{"formula": "the gas-phase dissociation MoF3Cl2 → MoF3Cl + Cl", "xc": "CCSD(T)//ωB97X-D3(BJ)", "remark": "not checked against measurements; some of this molecule's thresholds have a large triples correction", "bond dissociation energy at 0 K [eV]": 2.44}
{"formula": "the gas-phase dissociation BMeBr → BMe + Br", "xc": "r2SCAN-D4//ωB97X-D3(BJ)", "remark": "not checked against measurements", "bond dissociation energy at 0 K [eV]": 3.77}
{"formula": "AlCl + H₂O dissociation channel of the isolated AlCl(OH₂) molecule", "xc": "CCSD(T)//ωB97X-D3(BJ)", "remark": "not checked against measurements", "bond dissociation energy at 0 K [eV]": 0.27}
{"formula": "gas-phase dissociation HfCp2F2 → HfCpF2 + Cp", "xc": "r2SCAN-D4//ωB97X-D3(BJ)", "remark": "not checked against measurements", "bond dissociation energy at 0 K [eV]": 3.81}
{"formula": "the gas-phase dissociation PtI2 → PtI + I", "xc": "ωB97M-V//ωB97X-D3(BJ)", "remark": "not checked against measurements; unsure, as CCSD(T) disagrees; includes a large, rough spin-orbit shift", "bond dissociation energy at 0 K [eV]": 2.15}
{"formula": "gas-phase dissociation SeH(NMe2) → SeH + NMe2", "xc": "B2GP-PLYP-D3(BJ)//ωB97X-D3(BJ)", "remark": "not checked against measurements", "bond dissociation energy at 0 K [eV]": 2.00}
{"formula": "dissociation of RhOBr₂ into RhOBr and Br in the gas phase", "xc": "B2GP-PLYP-D3(BJ)//ωB97X-D3(BJ)", "remark": "not checked against measurements", "bond dissociation energy at 0 K [eV]": 2.59}
{"formula": "the gas-phase dissociation SiH3(tBu) → SiH3 + tBu", "xc": "ωB97M-V//ωB97X-D3(BJ)", "remark": "not checked against measurements", "bond dissociation energy at 0 K [eV]": 3.38}
{"formula": "gas-phase dissociation GaH(NEtMe) → GaH + NEtMe", "xc": "r2SCAN-D4//ωB97X-D3(BJ)", "remark": "not checked against measurements", "bond dissociation energy at 0 K [eV]": 1.68}
{"formula": "the gas-phase dissociation InHMe → InMe + H", "xc": "B2GP-PLYP-D3(BJ)//ωB97X-D3(BJ)", "remark": "not checked against measurements", "bond dissociation energy at 0 K [eV]": 1.25}
{"formula": "dissociation of SnF₃Cl into SnF₂Cl and F in the gas phase", "xc": "PBE0-D3(BJ)//ωB97X-D3(BJ)", "remark": "not checked against measurements", "bond dissociation energy at 0 K [eV]": 4.40}
{"formula": "dissociation of CCl₂I into CClI and Cl in the gas phase", "xc": "PBE0-D3(BJ)//ωB97X-D3(BJ)", "remark": "not checked against measurements", "bond dissociation energy at 0 K [eV]": 3.22}